Relaxed structures from a DFT study of Ga on Sn's site beside a vacancy of S in free-standing monolayer 1T-SnS2

They can include metastable forms and reference structures, such as a clean host or a free molecule. Learned potentials proposed many of the starting structures, and made any amorphous part.

A slab (GaS71Sn35, charge +1), relaxed in HSE06:
107
Lattice="21.9573 0 0 -10.9787 19.0156 0 0 0 19" pbc="T T F"
S 3.788 4.282 7.94
S 18.172 4.279 7.952
S 10.977 16.834 8.046
S 5.468 1.045 8.127
S 9.149 1.048 8.15
S 16.494 1.044 8.144
S -0.001 4.178 8.059
S 7.354 4.221 8.108
S 10.983 4.219 8.138
S 14.611 4.219 8.118
S -1.838 7.388 8.083
S 1.839 7.39 8.08
S 5.518 7.417 8.091
S 9.162 7.397 8.123
S 12.801 7.395 8.126
S 16.444 7.413 8.097
S -3.662 10.563 8.13
S 0.002 10.559 8.126
S 3.666 10.565 8.132
S 7.326 10.569 8.133
S 10.98 10.56 8.132
S 14.634 10.566 8.131
S -5.49 13.733 8.14
S -1.827 13.731 8.147
S 9.144 13.72 8.133
S 12.813 13.719 8.127
S -7.327 16.906 8.123
S -3.662 16.898 8.146
S 7.327 16.907 8.136
S 1.691 1.042 8.215
S 12.818 1.047 8.157
S 20.268 1.041 8.227
S 1.834 13.732 8.152
S 5.494 13.736 8.15
S 0.005 16.896 8.158
S 3.669 16.899 8.159
Sn 2.034 3.251 9.26
Sn 19.927 3.25 9.272
Ga 10.979 18.698 9.401
Sn 5.549 3.154 9.539
Sn 0.002 6.342 9.506
Sn 3.696 6.373 9.506
Sn 18.266 6.373 9.515
Sn 9.165 3.161 9.589
Sn 12.796 3.161 9.596
Sn 16.412 3.154 9.555
Sn 7.339 6.343 9.557
Sn 10.981 6.337 9.586
Sn 14.622 6.342 9.565
Sn -1.829 9.514 9.565
Sn 1.834 9.514 9.565
Sn 5.504 9.519 9.574
Sn 9.154 9.509 9.584
Sn 12.807 9.509 9.585
Sn 16.458 9.519 9.575
Sn -3.661 12.68 9.59
Sn 0.002 12.678 9.596
Sn 3.665 12.68 9.598
Sn 7.326 12.676 9.594
Sn 10.98 12.671 9.582
Sn 14.635 12.677 9.587
Sn -5.496 15.846 9.589
Sn -1.83 15.841 9.605
Sn 1.833 15.841 9.612
Sn 5.5 15.845 9.605
Sn 9.156 15.834 9.574
Sn 12.804 15.835 9.565
Sn -7.361 18.999 9.587
Sn -3.666 19.002 9.59
Sn 0.002 19.004 9.606
Sn 3.67 19.001 9.606
Sn 7.364 18.998 9.604
S 3.601 2.171 10.94
S -1.809 5.171 10.894
S 1.816 5.169 10.887
S -9.256 18.004 10.949
S 7.31 2.112 11.034
S 14.649 2.113 11.047
S 18.362 2.171 10.954
S 5.467 5.27 10.968
S 9.142 5.278 11.03
S 12.817 5.279 11.035
S 16.494 5.272 10.979
S -3.645 8.421 11.008
S 0.002 8.403 10.996
S 3.649 8.418 11.005
S 7.314 8.438 11.023
S 10.98 8.445 11.036
S 14.647 8.44 11.026
S -5.487 11.613 11.037
S -1.827 11.602 11.035
S 1.829 11.6 11.037
S 5.49 11.61 11.042
S 9.153 11.614 11.04
S 12.81 11.616 11.038
S -7.33 14.8 11.033
S -3.667 14.788 11.045
S 7.335 14.798 11.044
S 10.983 14.788 11.024
S -5.517 17.971 11.036
S 9.262 18.002 10.958
S 10.978 2.108 11.053
S 0 14.781 11.056
S 3.668 14.786 11.056
S -1.839 17.957 11.052
S 1.838 17.956 11.06
S 5.52 17.97 11.053

A slab (GaS71Sn35, net moment 1 μB), relaxed in HSE06:
107
Lattice="21.9573 0 0 -10.9787 19.0156 0 0 0 19" pbc="T T F"
S 18.15 4.32 7.878
S 16.485 1.06 8.035
S -0.006 4.274 8.015
S 11.006 16.788 7.971
S 7.344 16.9 8.034
S 9.136 1.05 8.146
S 12.807 1.056 8.103
S 20.275 1.071 8.071
S 10.948 4.22 8.128
S 14.591 4.234 8.064
S -1.831 7.419 8.074
S 1.852 7.404 8.119
S 9.125 7.377 8.144
S 12.782 7.394 8.11
S 16.438 7.428 8.071
S 7.311 10.544 8.125
S 10.97 10.543 8.117
S -3.662 10.574 8.113
S 0.013 10.576 8.111
S 3.667 10.567 8.125
S 14.632 10.561 8.117
S -5.481 13.726 8.126
S -1.821 13.738 8.123
S 1.841 13.739 8.115
S 5.5 13.732 8.099
S 9.148 13.697 8.083
S 12.825 13.7 8.103
S -7.298 16.893 8.12
S -3.651 16.902 8.137
S 0.007 16.904 8.122
S 3.672 16.904 8.085
S 1.739 0.973 8.198
S 5.466 1.049 8.177
S 3.618 4.185 8.212
S 7.283 4.207 8.177
S 5.471 7.368 8.163
Sn 19.968 3.29 9.131
Ga 11.049 18.703 9.267
Sn 14.668 -0.001 9.521
Sn 18.384 0.015 9.452
Sn 12.795 3.164 9.55
Sn 16.433 3.167 9.464
Sn 0.007 6.344 9.527
Sn 14.62 6.343 9.529
Sn -3.681 6.383 9.484
Sn -1.827 9.523 9.548
Sn -9.134 15.825 9.537
Sn 9.179 15.846 9.488
Sn 5.52 15.864 9.522
Sn 9.137 3.156 9.599
Sn 3.644 6.337 9.629
Sn 7.303 6.324 9.615
Sn 10.963 6.331 9.58
Sn 1.832 9.514 9.571
Sn 5.487 9.508 9.586
Sn 9.14 9.498 9.581
Sn 12.8 9.503 9.57
Sn 16.459 9.518 9.559
Sn -3.655 12.682 9.573
Sn 0.009 12.685 9.568
Sn 3.672 12.687 9.564
Sn 7.328 12.679 9.553
Sn 10.98 12.666 9.55
Sn 14.64 12.669 9.573
Sn -5.488 15.84 9.581
Sn -1.823 15.847 9.58
Sn 1.846 15.852 9.561
Sn -7.365 18.991 9.619
Sn -3.675 19.002 9.604
Sn 0.005 19.01 9.573
Sn 1.833 3.145 9.655
Sn 5.477 3.137 9.657
S 18.4 2.183 10.822
S 9.304 18.048 10.819
S -1.849 5.173 10.857
S 16.487 5.267 10.925
S -9.254 17.94 10.937
S 5.564 17.998 10.94
S 11.001 2.105 11.026
S 14.676 2.116 10.968
S 9.152 5.273 11.049
S 12.821 5.272 11.004
S -3.66 8.429 10.99
S -0.025 8.448 10.996
S 10.978 8.442 11.027
S 14.64 8.434 11.004
S 3.656 8.478 11.043
S 7.315 8.452 11.044
S -5.486 11.608 11.023
S -1.826 11.62 11.015
S 1.836 11.63 11.017
S 5.502 11.643 11.018
S 9.149 11.621 11.013
S 12.803 11.609 11.017
S -7.326 14.772 11.019
S -3.652 14.78 11.029
S 0.018 14.794 11.019
S 3.692 14.813 10.996
S 7.354 14.829 10.97
S 10.975 14.782 10.975
S -5.497 17.928 11.046
S -1.815 17.951 11.035
S 1.869 17.968 10.999
S 3.708 2.047 11.122
S 7.34 2.093 11.071
S 5.474 5.276 11.078
S 1.784 5.382 11.074

A slab (GaS71Sn35, charge -1), relaxed in HSE06:
107
Lattice="21.9573 0 0 -10.9787 19.0156 0 0 0 19" pbc="T T F"
S 3.813 4.34 7.787
S 1.682 1.091 7.921
S 5.474 1.075 7.918
S 0.004 4.339 7.947
S 10.936 16.759 7.867
S -7.356 16.9 7.916
S 9.152 1.064 8.009
S 7.375 4.24 7.974
S 1.823 7.439 8.009
S 5.52 7.433 7.99
S 9.187 7.389 8.034
S 10.996 10.53 8.039
S -0.028 10.588 8.024
S 3.663 10.58 8.023
S 7.328 10.554 8.033
S -5.507 13.735 8.001
S -1.852 13.749 8.016
S 1.814 13.747 8.022
S 5.476 13.721 8.035
S 9.127 13.687 8.017
S 12.809 13.683 7.986
S -3.681 16.913 7.977
S -0.015 16.915 8.025
S 7.283 16.884 8.05
S 12.829 1.056 8.078
S 11.032 4.218 8.062
S -1.866 7.407 8.094
S 12.859 7.361 8.096
S 14.658 10.526 8.055
S -3.668 10.568 8.054
S 3.642 16.913 8.052
S 20.189 0.949 8.157
S 16.499 1.063 8.153
S 14.732 4.198 8.176
S 16.525 7.328 8.163
S 18.494 4.106 8.41
Sn 1.945 3.317 9.004
Ga 10.863 18.7 9.137
Sn 3.539 0.04 9.306
Sn 7.274 0.011 9.412
Sn 5.502 3.18 9.359
Sn 7.335 6.342 9.445
Sn 3.665 6.392 9.405
Sn -5.535 15.877 9.411
Sn 12.761 15.853 9.378
Sn 10.974 0.003 9.484
Sn 9.163 3.167 9.464
Sn 12.844 3.153 9.547
Sn -0.019 6.334 9.496
Sn 11.008 6.325 9.513
Sn -5.474 9.498 9.532
Sn -1.831 9.51 9.515
Sn 1.823 9.531 9.458
Sn 5.495 9.516 9.476
Sn 9.161 9.497 9.49
Sn 12.828 9.487 9.512
Sn -3.678 12.691 9.472
Sn -0.015 12.691 9.467
Sn 3.65 12.685 9.475
Sn 7.313 12.663 9.486
Sn 10.977 12.66 9.461
Sn 14.627 12.679 9.461
Sn 5.483 15.838 9.493
Sn 9.117 15.819 9.455
Sn -1.856 15.861 9.457
Sn 1.82 15.854 9.481
Sn 3.689 19.007 9.546
Sn 14.686 6.308 9.601
Sn 7.382 18.998 9.582
Sn 16.549 3.122 9.701
Sn -3.598 6.303 9.68
Sn -1.631 3.032 10.021
S 3.528 2.191 10.694
S -9.337 18.073 10.679
S 1.881 5.189 10.791
S 5.475 5.271 10.836
S -5.593 18.015 10.815
S 7.262 2.12 10.865
S 10.94 2.103 10.947
S 9.135 5.271 10.922
S 3.673 8.445 10.91
S 7.322 8.433 10.921
S 0.054 8.496 10.928
S 1.828 11.64 10.918
S 5.483 11.606 10.933
S 9.156 11.602 10.932
S 12.809 11.623 10.927
S -5.512 11.67 10.935
S -1.838 11.657 10.931
S 7.318 14.745 10.937
S -7.368 14.847 10.861
S -3.707 14.831 10.891
S -0.028 14.804 10.915
S 3.64 14.773 10.933
S 10.984 14.771 10.879
S 1.8 17.945 10.949
S 9.245 17.881 10.884
S -1.887 17.976 10.895
S 14.589 2.077 11.037
S 12.796 5.271 11.003
S 10.98 8.442 10.955
S -3.666 8.534 11.011
S 14.639 8.465 10.996
S 5.481 17.887 10.978
S 16.473 5.284 11.113
S 18.149 1.926 11.213
S -1.746 5.577 11.173

A slab (GaS71Sn35, charge -2, net moment 1 μB), relaxed in HSE06:
107
Lattice="21.9573 0 0 -10.9787 19.0156 0 0 0 19" pbc="T T F"
S 18.156 4.33 7.787
S 16.489 1.071 7.916
S 20.293 1.069 7.921
S 0.007 4.347 7.93
S 11.016 16.762 7.86
S 7.371 16.903 7.91
S 12.809 1.049 8.003
S 14.601 4.24 7.961
S -1.818 7.439 8
S 12.768 7.387 8.02
S 16.443 7.415 7.973
S 7.29 10.53 8.047
S 10.973 10.53 8.023
S -3.65 10.582 8.009
S 0.02 10.591 8.017
S 3.678 10.569 8.049
S 14.62 10.557 8.017
S -5.477 13.724 8.026
S -1.813 13.738 8.015
S 5.51 13.723 7.993
S 9.146 13.684 7.978
S 12.832 13.678 8.005
S 1.85 13.75 8.011
S -7.277 16.886 8.046
S -3.654 16.918 8.05
S 0.023 16.918 8.021
S 3.669 16.919 7.972
S 1.775 0.948 8.145
S 9.122 1.056 8.078
S 10.913 4.221 8.054
S 9.098 7.347 8.085
S 1.87 7.398 8.09
S 5.457 1.058 8.155
S 7.229 4.197 8.175
S 5.43 7.327 8.161
S 3.461 4.109 8.406
Sn 20.032 3.31 9.012
Ga 11.082 18.707 9.119
Sn 18.419 0.035 9.314
Sn 14.685 0.01 9.412
Sn 16.461 3.176 9.355
Sn 14.625 6.339 9.432
Sn -3.661 6.389 9.395
Sn 5.535 15.877 9.409
Sn 9.195 15.85 9.375
Sn 10.984 0.003 9.484
Sn 9.113 3.153 9.546
Sn 12.797 3.166 9.457
Sn 0.022 6.333 9.492
Sn 10.951 6.324 9.504
Sn -5.494 9.513 9.462
Sn -1.822 9.53 9.451
Sn 1.832 9.513 9.512
Sn 5.475 9.499 9.528
Sn 9.131 9.487 9.504
Sn 12.797 9.495 9.476
Sn -3.65 12.683 9.468
Sn 0.015 12.691 9.463
Sn 3.679 12.693 9.469
Sn 7.33 12.678 9.456
Sn 10.981 12.658 9.451
Sn 14.644 12.66 9.477
Sn -9.12 15.819 9.451
Sn -5.484 15.836 9.491
Sn -1.82 15.854 9.48
Sn 1.856 15.862 9.455
Sn -3.69 19.005 9.549
Sn 7.273 6.309 9.599
Sn -7.384 18.996 9.582
Sn 5.405 3.122 9.705
Sn 3.597 6.303 9.68
Sn 1.619 3.025 9.998
S 18.421 2.185 10.7
S 9.341 18.064 10.683
S -1.876 5.201 10.794
S 16.488 5.27 10.827
S 5.588 18.025 10.821
S 11.003 2.1 10.948
S 14.709 2.115 10.863
S 12.821 5.284 10.916
S -3.662 8.438 10.901
S 10.989 8.436 10.947
S 14.625 8.429 10.911
S -0.06 8.493 10.926
S -5.484 11.616 10.926
S -1.827 11.638 10.913
S 9.146 11.633 10.923
S 12.803 11.598 10.922
S 1.837 11.669 10.931
S 5.514 11.668 10.933
S -7.314 14.742 10.932
S -3.651 14.769 10.932
S 0.037 14.799 10.916
S 3.693 14.827 10.893
S 7.378 14.838 10.861
S 10.966 14.769 10.874
S -9.252 17.894 10.878
S 1.888 17.975 10.896
S 7.368 2.076 11.04
S 9.162 5.271 11
S 3.675 8.529 11.011
S 7.308 8.463 10.996
S -5.484 17.885 10.981
S -1.803 17.955 10.953
S 5.481 5.291 11.115
S 3.789 1.927 11.213
S 1.748 5.567 11.17

A slab (GaS71Sn35, charge -2, net moment 1 μB), relaxed in HSE06:
107
Lattice="21.9573 0 0 -10.9787 19.0156 0 0 0 19" pbc="T T F"
S 10.954 16.725 7.841
S 1.722 0.983 7.915
S -0.017 4.454 7.922
S -7.33 16.891 7.949
S 5.475 1.068 7.983
S 9.147 1.057 8.031
S 7.314 4.223 8.048
S 3.67 4.257 8.015
S 7.313 10.54 8.048
S 10.987 10.52 8.043
S -5.498 13.727 8.018
S -1.844 13.748 8.032
S 1.82 13.749 8.035
S 5.478 13.723 8.035
S 9.127 13.678 8.01
S 12.817 13.672 7.992
S -3.665 16.912 7.998
S -0.007 16.915 8.033
S 3.646 16.914 8.043
S 7.29 16.885 8.02
S 20.201 0.944 8.066
S 12.828 1.055 8.073
S 16.499 1.065 8.117
S 11.007 4.213 8.075
S -1.866 7.443 8.114
S 5.481 7.393 8.06
S 9.157 7.371 8.062
S 12.843 7.357 8.099
S 1.833 7.461 8.065
S 14.656 10.524 8.066
S -3.669 10.578 8.074
S -0.018 10.599 8.054
S 3.659 10.586 8.05
S 14.715 4.203 8.161
S 16.513 7.344 8.159
S 18.447 4.148 8.329
Ga 10.954 18.729 9.016
Sn 1.729 3.217 9.323
Sn 3.547 0.034 9.383
Sn 9.136 15.84 9.433
Sn 12.778 15.849 9.387
Sn -5.527 15.868 9.433
Sn 7.268 0.007 9.451
Sn 10.977 0.004 9.491
Sn 18.394 0.001 9.533
Sn 5.435 3.154 9.483
Sn 9.139 3.159 9.491
Sn 12.842 3.152 9.542
Sn 3.619 6.348 9.513
Sn 7.301 6.322 9.503
Sn 10.99 6.319 9.523
Sn -0.014 6.351 9.529
Sn -5.476 9.498 9.545
Sn -1.833 9.52 9.544
Sn 1.824 9.53 9.507
Sn 5.481 9.504 9.506
Sn 9.148 9.487 9.499
Sn 12.819 9.483 9.516
Sn -3.676 12.691 9.49
Sn -0.009 12.692 9.486
Sn 3.658 12.687 9.489
Sn 7.316 12.666 9.486
Sn 10.974 12.659 9.457
Sn 14.628 12.674 9.476
Sn 5.5 15.849 9.481
Sn -1.85 15.862 9.469
Sn 1.831 15.858 9.485
Sn 3.705 19.012 9.53
Sn 14.682 6.306 9.593
Sn 16.566 3.126 9.665
Sn -3.595 6.308 9.662
Sn -1.58 3.074 9.838
S -9.337 18.023 10.703
S 9.274 17.917 10.826
S 3.658 2.059 10.893
S 7.297 2.104 10.917
S 5.477 5.274 10.942
S 5.495 11.625 10.945
S 9.155 11.601 10.931
S 12.799 11.615 10.931
S 1.833 11.659 10.945
S -7.366 14.819 10.881
S -3.692 14.816 10.909
S -0.017 14.809 10.926
S 3.656 14.786 10.933
S 7.336 14.762 10.921
S 10.983 14.764 10.871
S -5.56 17.965 10.86
S -1.866 17.967 10.913
S 1.818 17.952 10.946
S 10.958 2.101 10.954
S 14.609 2.083 11.015
S 9.141 5.269 10.953
S 12.797 5.269 11
S 1.839 5.356 10.973
S 7.325 8.439 10.952
S 10.975 8.438 10.962
S -3.682 8.526 11.026
S 0.027 8.523 10.97
S 3.68 8.477 10.964
S 14.628 8.457 10.999
S -5.516 11.663 10.952
S -1.842 11.669 10.954
S 5.504 17.901 10.951
S 18.188 1.937 11.146
S 16.471 5.282 11.091
S -1.775 5.544 11.159

A slab (GaS71Sn35, charge +2, net moment 1 μB), relaxed in r2SCAN+rVV10:
107
Lattice="21.931 0 0 -10.9655 18.9928 0 0 0 19" pbc="T T F"
S 1.925 1.107 7.778
S 3.805 4.322 7.844
S 10.928 16.798 7.856
S 5.539 1.065 7.997
S 7.378 4.239 8.034
S 5.522 7.432 8.048
S 9.116 13.705 8.038
S 12.811 13.684 8.011
S -7.305 16.87 7.984
S 9.167 1.055 8.104
S -0.055 4.114 8.108
S 10.995 4.218 8.114
S 18.218 4.201 8.087
S -1.825 7.342 8.131
S 1.823 7.388 8.067
S 9.168 7.396 8.076
S 12.811 7.376 8.105
S 16.457 7.371 8.122
S -3.642 10.529 8.129
S -0.001 10.542 8.131
S 10.975 10.537 8.064
S 14.639 10.535 8.09
S 3.661 10.566 8.119
S 7.319 10.564 8.085
S -5.469 13.704 8.083
S -1.819 13.709 8.13
S 5.487 13.742 8.147
S -3.646 16.879 8.087
S 0.006 16.88 8.143
S 16.521 1.034 8.244
S 12.82 1.053 8.162
S 14.629 4.199 8.153
S 1.832 13.721 8.15
S 3.656 16.891 8.178
S 7.27 16.949 8.158
S 20.317 0.951 8.537
Ga -10.605 18.806 8.844
Sn 2.051 3.264 9.14
Sn 5.559 3.178 9.439
Sn 12.784 15.81 9.417
Sn -7.283 18.988 9.389
Sn 19.934 3.236 9.52
Sn 7.343 6.348 9.521
Sn 3.705 6.387 9.478
Sn 9.154 9.5 9.548
Sn -7.307 12.661 9.532
Sn 10.979 12.651 9.495
Sn -5.479 15.821 9.526
Sn 9.139 15.809 9.452
Sn -3.642 18.988 9.538
Sn 9.161 3.17 9.561
Sn 12.78 3.167 9.619
Sn 0.028 6.345 9.565
Sn 10.977 6.337 9.571
Sn 14.614 6.334 9.593
Sn 18.256 6.356 9.596
Sn -5.484 9.503 9.585
Sn -1.819 9.5 9.604
Sn 1.836 9.509 9.578
Sn 5.504 9.516 9.562
Sn 12.804 9.498 9.555
Sn -3.651 12.66 9.585
Sn 0 12.662 9.611
Sn 3.652 12.663 9.614
Sn 7.321 12.651 9.554
Sn -1.83 15.822 9.592
Sn 1.814 15.822 9.631
Sn 5.46 15.822 9.642
Sn -0.006 18.986 9.607
Sn 16.391 3.149 9.655
Sn 3.628 18.983 9.657
Sn 7.27 18.917 9.803
S -9.385 18.115 10.681
S 3.541 2.13 10.805
S 1.867 5.156 10.868
S 5.469 5.252 10.932
S 10.98 14.801 10.912
S 7.268 2.119 10.99
S -1.763 5.197 11.045
S 9.129 5.282 11.019
S 3.666 8.416 11.014
S 7.32 8.438 11.012
S 14.628 8.445 11.047
S 10.972 8.456 11.026
S -5.494 11.623 11.037
S 9.16 11.632 11.003
S 12.792 11.628 10.997
S -7.357 14.834 10.959
S -3.684 14.786 11.037
S -5.561 17.971 10.955
S 10.944 2.113 11.068
S 14.604 2.108 11.124
S 18.327 2.125 11.131
S 12.796 5.286 11.065
S 16.476 5.271 11.071
S -3.637 8.425 11.069
S 0.022 8.406 11.051
S -1.83 11.599 11.069
S 1.829 11.588 11.071
S 5.507 11.613 11.052
S -0.018 14.766 11.081
S 3.649 14.757 11.098
S 7.352 14.818 11.052
S -1.867 17.943 11.051
S 1.794 17.933 11.104
S 8.974 17.672 11.222
S 5.407 17.909 11.177

A slab (GaS71Sn35, charge +2, net moment 1 μB), relaxed in rev-vdW-DF2:
107
Lattice="22.0974 0 0 -11.0487 19.1369 0 0 0 19" pbc="T T F"
S 1.936 1.111 7.772
S 3.833 4.356 7.846
S 11.014 16.923 7.83
S 5.577 1.071 8.008
S 7.429 4.269 8.045
S 9.18 13.805 8.026
S 12.908 13.784 8.007
S -7.363 16.996 7.989
S 9.231 1.061 8.122
S -0.06 4.154 8.096
S 11.074 4.247 8.129
S 18.35 4.233 8.088
S -1.845 7.403 8.136
S 1.833 7.449 8.072
S 9.233 7.448 8.083
S 12.904 7.427 8.113
S 16.577 7.426 8.131
S 5.56 7.488 8.054
S -3.674 10.61 8.141
S -0.005 10.625 8.145
S 3.683 10.648 8.132
S 7.369 10.639 8.086
S 11.054 10.611 8.064
S 14.748 10.612 8.096
S -5.513 13.809 8.094
S -1.837 13.814 8.147
S -3.679 17.006 8.104
S 7.304 17.069 8.144
S 12.912 1.059 8.179
S 14.736 4.226 8.164
S 1.841 13.825 8.167
S 5.517 13.845 8.152
S -0.001 17.007 8.162
S 3.673 17.017 8.189
S 16.645 1.035 8.255
S 20.446 0.962 8.476
Ga -10.715 18.953 8.846
Sn 2.057 3.287 9.148
Sn 9.206 15.94 9.446
Sn 12.87 15.931 9.429
Sn -7.352 19.132 9.411
Sn 5.594 3.201 9.467
Sn 20.086 3.252 9.525
Sn 3.727 6.435 9.501
Sn 7.394 6.394 9.549
Sn 11.059 12.747 9.506
Sn 9.225 3.193 9.596
Sn 0.023 6.394 9.584
Sn 11.057 6.383 9.601
Sn 14.723 6.378 9.621
Sn 18.391 6.401 9.62
Sn -1.838 9.572 9.635
Sn 1.845 9.581 9.61
Sn 5.541 9.586 9.588
Sn 9.22 9.571 9.57
Sn 12.897 9.568 9.578
Sn 16.567 9.573 9.614
Sn 7.374 12.745 9.564
Sn -3.685 12.756 9.619
Sn -0.005 12.758 9.649
Sn 14.728 12.756 9.556
Sn -5.528 15.94 9.558
Sn -1.851 15.942 9.631
Sn -3.678 19.132 9.575
Sn -0.011 19.13 9.644
Sn 12.875 3.189 9.654
Sn 16.516 3.166 9.682
Sn 3.675 12.759 9.65
Sn 1.823 15.943 9.667
Sn 5.497 15.945 9.666
Sn 3.655 19.124 9.69
Sn 7.341 19.048 9.825
S -9.489 18.259 10.707
S 3.553 2.147 10.843
S 1.875 5.191 10.902
S 11.054 14.909 10.937
S 7.313 2.136 11.042
S 5.503 5.291 10.977
S 9.225 11.723 11.037
S 12.881 11.715 11.035
S -7.428 14.948 11
S -5.618 18.108 11.004
S 11.022 2.129 11.123
S -1.777 5.229 11.077
S 9.193 5.323 11.069
S 12.889 5.327 11.115
S 16.6 5.306 11.116
S -3.67 8.485 11.116
S 0.017 8.467 11.098
S 3.69 8.478 11.061
S 7.371 8.503 11.056
S 11.051 8.522 11.07
S 14.733 8.507 11.092
S -5.545 11.71 11.086
S -1.851 11.685 11.122
S 1.84 11.673 11.125
S 5.552 11.702 11.096
S -3.721 14.897 11.091
S -0.023 14.877 11.138
S 3.677 14.869 11.149
S 7.406 14.927 11.086
S -1.889 18.079 11.108
S 14.714 2.123 11.175
S 18.478 2.135 11.167
S 9.042 17.779 11.228
S 5.446 18.042 11.219
S 1.803 18.069 11.158

A slab (GaS71Sn35, charge +1), relaxed in rev-vdW-DF2:
107
Lattice="22.0974 0 0 -11.0487 19.1369 0 0 0 19" pbc="T T F"
S 3.799 4.306 7.913
S 18.299 4.306 7.913
S 0 4.218 8.011
S -1.849 7.444 8.044
S 1.849 7.444 8.044
S 11.048 16.955 8.004
S 5.5 1.053 8.089
S 9.203 1.057 8.109
S 12.895 1.057 8.109
S 16.598 1.053 8.09
S 7.394 4.25 8.067
S 11.049 4.249 8.093
S 14.703 4.25 8.068
S 9.217 7.447 8.08
S 12.881 7.447 8.08
S 5.547 7.466 8.054
S 16.55 7.465 8.054
S -3.686 10.635 8.094
S 0 10.631 8.091
S 3.686 10.635 8.094
S 7.37 10.638 8.091
S 11.049 10.63 8.088
S 14.728 10.638 8.091
S -5.526 13.824 8.105
S -1.842 13.821 8.112
S 1.842 13.821 8.112
S 5.526 13.824 8.105
S 9.202 13.811 8.086
S 12.895 13.811 8.085
S -7.372 17.015 8.083
S -3.687 17.008 8.109
S 0 17.006 8.117
S 3.688 17.008 8.11
S 7.372 17.015 8.083
S 1.7 1.044 8.166
S 20.398 1.044 8.168
Sn 2.03 3.267 9.265
Sn 20.067 3.267 9.267
Ga 11.049 18.831 9.384
Sn 5.578 3.178 9.535
Sn 16.52 3.178 9.536
Sn 0 6.391 9.504
Sn 3.715 6.414 9.506
Sn 18.382 6.414 9.506
Sn 9.22 3.185 9.581
Sn 12.878 3.185 9.581
Sn 7.383 6.386 9.551
Sn 11.049 6.381 9.575
Sn 14.715 6.385 9.551
Sn -1.843 9.579 9.566
Sn 1.843 9.579 9.566
Sn 5.536 9.582 9.571
Sn 9.211 9.573 9.575
Sn 12.887 9.573 9.575
Sn 16.561 9.582 9.571
Sn -3.686 12.764 9.592
Sn 0 12.763 9.596
Sn 3.686 12.764 9.592
Sn 7.372 12.761 9.584
Sn 11.049 12.755 9.571
Sn 14.726 12.761 9.584
Sn -5.533 15.95 9.588
Sn -1.843 15.946 9.603
Sn 1.843 15.946 9.603
Sn 5.533 15.95 9.589
Sn 9.214 15.941 9.556
Sn 12.883 15.941 9.556
Sn -7.409 19.121 9.581
Sn -3.692 19.126 9.588
Sn 0 19.129 9.597
Sn 3.692 19.126 9.589
Sn 7.409 19.121 9.582
S -1.819 5.207 10.923
S 1.82 5.207 10.922
S 3.615 2.183 10.972
S 18.482 2.183 10.973
S 5.501 5.307 11.001
S 16.596 5.307 11.001
S -3.67 8.474 11.039
S 0 8.464 11.032
S 3.67 8.474 11.039
S 11.049 14.886 11.046
S -9.325 18.13 10.969
S 9.324 18.128 10.97
S 7.352 2.13 11.064
S 11.049 2.126 11.077
S 14.746 2.13 11.064
S 9.199 5.315 11.056
S 12.899 5.315 11.056
S 7.36 8.494 11.052
S 11.049 8.501 11.06
S 14.738 8.494 11.052
S -5.525 11.689 11.071
S -1.841 11.68 11.071
S 1.841 11.68 11.071
S 5.525 11.689 11.071
S 9.21 11.692 11.065
S 12.888 11.692 11.065
S -7.383 14.9 11.064
S -3.692 14.887 11.08
S 0 14.881 11.087
S 3.692 14.887 11.081
S 7.383 14.9 11.064
S -5.555 18.089 11.069
S -1.851 18.076 11.083
S 1.851 18.076 11.083
S 5.555 18.089 11.07
